compound & symmetry & case & observed & theory & ΔEf [eV per atom] \\
\hline
Sc₂NiSbO₆ & P1̄ & - & - & r²SCAN+U+rVV10 & -2.63 \\
AlBe₂O₂N & R3m & - & - & r²SCAN & -2.42 \\
ZnPtS2 & P42/mmc & - & - & r²SCAN+rVV10 & -0.64 \\
Sn₃S₅ & P2₁/m & - & - & r²SCAN+rVV10 & -0.51 \\
VScGe & P6̄2m & - & - & GGA-PBEsol & -0.56 \\
Mn₂KF₇ & Cmce & - & - & r²SCAN+U & -2.79 \\
Ag5Au3Si2 & Cm & - & - & r²SCAN & 0.01 \\
AlBO₃ (aluminium orthoborate) & C2/m & - & - & r²SCAN & -2.88 \\
CsRbNiIrO6 & R-3m & - & - & r²SCAN & -1.10 \\
V₂O₃ (vanadium trioxide) & Ibca & - & V2O3 (R-3c): formation enthalpy -296 kcal/mol (298 K) & r²SCAN+U & -2.52 \\
GeS₄ & P2₁/c & spin-unpolarized & - & r²SCAN+rVV10 & -0.23 \\
ZrBa₃O₅ & Pnma & - & - & r²SCAN & -3.12 \\
VLaP₂ & Cmm2 & - & - & r²SCAN+rVV10 & -1.31 \\
ZrAu2AsP & Pmmn & - & - & r²SCAN+rVV10 & -0.59 \\
BeZnCu₃O₅ & Cm & - & - & r²SCAN+U & -1.35 \\
NbO₄SeF & P2₁/c & - & - & r²SCAN+rVV10 & -2.10 \\